| Compound | Space group | Method | Polycrystalline shear modulus in the Voigt-Reuss-Hill approximation [GPa] | VRH Young's modulus [GPa] | C11 [GPa] | C12 [GPa] | C44 [GPa] | Isotropic Poisson ratio (VRH) |
|---|---|---|---|---|---|---|---|---|
| V3Sb7 | Im-3m | SevenNet-0 (machine-learned potential) | 19.66 | 53.97 | 96.06 | 57.91 | 20.06 | 0.373 |